LiSr3IrO6 [R-3c], +0.5% biaxial strain in the (0001) plane
functional: PBEsol
electronic DOS in a window of about ±0.4 eV centered on the Fermi energy: 0.401 states/eV per atom
spin polarization around the Fermi energy: -47.74 %
largest on-site spin moment: 1.069 Bohr magnetons
elastic strain energy: 0.381 meV atom⁻¹
half-trace of the in-plane stress tensor (compression negative): 1.159 GPa

TaNbC2 [P-6]
functional: PBE
electronic DOS in a window of about ±0.4 eV centered on the Fermi energy: 0.517 states/eV per atom

ZrTi3S8 [C222], -1.5% biaxial strain in the (001) plane
functional: r2SCAN
electronic DOS in a window of about ±0.4 eV centered on the Fermi energy: 0.141 states/eV per atom
elastic strain energy: 2.861 meV atom⁻¹
half-trace of the in-plane stress tensor (compression negative): -1.316 GPa

WSe$_{3}$ (tungsten triselenide) [P-42$_{1}$m, no. 113]
functional: PBE+D3(BJ)
electronic DOS in a window of about ±0.4 eV centered on the Fermi energy: 0.607 states/eV per atom
ΔE relative to P4/ncc: 312.5 meV atom⁻¹

WMo2N3 [P63/mmc], -2.4% biaxial strain in the (0001) plane, other dimensions held
functional: WC
electronic DOS in a window of about ±0.4 eV centered on the Fermi energy: 0.439 states/eV per atom

SnPb$_{6}$AlZr$_{10}$ [P-31m, no. 162]
functional: PBEsol
electronic DOS in a window of about ±0.4 eV centered on the Fermi energy: 0.603 states/eV per atom

ordered Hf$_{0.5}$Zr$_{0.5}$As$_{2}$ [Pmn2$_{1}$, no. 31], -1.5% biaxial strain in the (100) plane
functional: PBE
electronic DOS in a window of about ±0.4 eV centered on the Fermi energy: 0.171 states/eV per atom

CrTiN$_{2}$ [P-3m1, no. 164], +1% biaxial strain in the (0001) plane
functional: r2SCAN
electronic DOS in a window of about ±0.4 eV centered on the Fermi energy: 0.293 states/eV per atom
spin polarization around the Fermi energy: 1.41 %
largest on-site spin moment: 2.827 Bohr magnetons

AlTi$_{2}$La$_{3}$O$_{9}$ [P4/mmm, no. 123], -1% biaxial strain in the (100) plane
functional: LDA
electronic DOS in a window of about ±0.4 eV centered on the Fermi energy: 0.258 states/eV per atom

GeBi$_{2}$Ga$_{2}$Te$_{7}$ [P3m1, no. 156]
functional: revTPSS
remark: doubtful: the average over energy may be far from the value at the Fermi level itself, and can even change the other way
electronic DOS in a window of about ±0.4 eV centered on the Fermi energy: 0.309 states/eV per atom

PdS$_{2}$ (palladium disulfide) [Pa-3, no. 205], on the lattice of PdSe2
functional: PBE
electronic DOS in a window of about ±0.4 eV centered on the Fermi energy: 0.633 states/eV per atom

Ni$_{6}$ScAsP$_{3}$ [P-6m2, no. 187], -1.2% uniaxial strain along [0001]
functional: PBEsol
electronic DOS in a window of about ±0.4 eV centered on the Fermi energy: 0.563 states/eV per atom